With r2SCAN, we obtain for F solute at the Σ3 (111)[1-10] STGB in fcc Cu (Γ = 1/0.66 atoms/nm²) (remark: not checked against measurements) an E(solute at its as-cleaved free-surface site) − E(solute on a substitutional site in bulk Cu) of -1.73 eV.